First-principles data

When an O atom (neighbours Ga at 1.78 Å (which has 4 O), Zn at 1.93 Å (5 O), In at 2.16 Å (5 O); 2.53 Å from the defect) at interstitial H (charge -1; as H on metal; nearest metals Zn at 1.7 Å, In at 1.8 Å, Ga at 3.0 Å, Zn at 3.0 Å and Ga at 3.5 Å) in amorphous InGaZnO<sub>4</sub> generated with a cooling rate of 270 K/ps is calculated with HSE06 on r2SCAN geometries (remark: such values missed their lab check; a learned potential made the glass; usually not the lowest form at this charge), the ¹⁷O quadrupole coupling constant (C_Q) is 5.62 MHz and the quadrupolar asymmetry is 0.60.

We ran HSE06 on r2SCAN geometries on an O atom (bonded to 2 In and 2 Zn; 2.75 Å from the defect) at an O vacancy holding one H (charge -1; as H on metal; the missing O was bonded to 3 In and 1 Zn; nearest metals In at 1.7 Å, Zn at 2.0 Å, Zn at 2.2 Å, Zn at 2.7 Å and Zn at 3.0 Å) in a-In-Zn-O (cation ratio In:Zn = 1:3) (remark: such values missed their lab check; a learned potential made the glass; it may ionize in a larger cell; metals trap two of the electrons, and in HSE06 such forms are almost never as stable as charge +1; the sign means little, as η is near 1) and found that its ¹⁷O quadrupole coupling constant (C_Q) is -1.94 MHz.

We ran LAK on r2SCAN geometries on an O atom (bonded to 2 In and 2 Zn; 3.10 Å from the defect) (the lower in coupling of 2 such) at an O vacancy (charge 0; the missing O was bonded to 3 In and 1 Zn; nearest metals Zn at 1.6 Å, In at 2.0 Å, In at 2.2 Å, In at 2.4 Å and In at 3.6 Å) in In-Ga-Zn oxide (amorphous, 5:1:3 metal atomic ratio) (remark: such values missed their lab check; a learned potential made the glass; it may ionize in a larger cell) and found that its ¹⁷O quadrupole coupling constant (C_Q) is -3.29 MHz.

We ran r²SCAN on an O atom (bonded to 1 Ga and 2 Zn; 3.25 Å from the defect) at an O vacancy holding one H (charge -1; as H on metal; the missing O was bonded to 1 In and 2 Zn; nearest metals Zn at 1.8 Å, In at 2.1 Å, Zn at 2.8 Å, Zn at 2.8 Å and Zn at 3.0 Å) in In-Ga-Zn oxide (amorphous, 1:3:6 metal atomic ratio) (remark: such values missed their lab check; a learned potential made the glass; it may ionize in a larger cell; metals trap two of the electrons, and in HSE06 such forms are almost never as stable as charge +1) and found that its ¹⁷O quadrupole coupling constant (C_Q) is 5.19 MHz and its quadrupolar asymmetry is 0.31.